1. hydroxylated monoclinic HfO2(-111), with 2.3 terminal OH and 2.3 bridging OH per nm², surface O atom (bonded to 3 Hf, and to Sn of the adsorbate; 1.1 Å below the adsorbate-free surface's top heavy atom) beside reacted Sn(NMe2)4 (turned into C8H25N4Sn (with H from the slab, on Hf and O)), coverage 0.76 per nm²: r²SCAN+rVV10 (remark: other products may be lower) shortest O-Hf bond distance 2.20 Å, O-Hf bond length (max) 2.33 Å, distance from surface O to the bonded Sn atom of the adsorbate 2.23 Å